Calculated properties

TlSe-type InGaTe2, sodium on the indium site (NaIn), 1 in 8
functional: DFT-r2SCAN
remark: doubtful: the cell's symmetry or starting geometry may have kept it from a lower structure
mean distance from the doped site to its 10 nearest neighbours: 3.533 Å
change in volume per atom: -0.896 %